First-principles data

rhombohedral Ca₂Ni₃As in No. 166 by HSE06 -> E_form -0.37 eV atom⁻¹
hexagonal Ba₂AgCuP₂ in No. 187 by r2SCAN -> E_form -0.86 eV atom⁻¹